Calculated properties

- amorphous In-Ga-O with In:Ga = 2:1, In atom (bonded to 6 O at 2.05 to 2.32 Å), defect-free, quenched sample 6: DFT-r2SCAN (remark: such values missed their lab check, which had only other elements; a learned potential made the glass; the sign means little, as η is near 1) ¹¹⁵In quadrupolar coupling constant C_Q 287 MHz, EFG asymmetry parameter η 0.95